DFT results

cubic PbY3C (Pm-3m), ε_biax = +0.8% in the (110) plane
functional: PET-MAD-S 1.6 (machine-learned potential)
energy relative to the unstrained cell: 1.628 meV/atom
mean in-plane stress, positive in tension: 1.373 GPa

cubic GaAu2Mg (Fm-3m), ε_biax = +0.8% in the (001) plane
functional: PET-MAD-S 1.6 (machine-learned potential)
energy relative to the unstrained cell: -0.108 meV/atom
mean in-plane stress, positive in tension: -0.103 GPa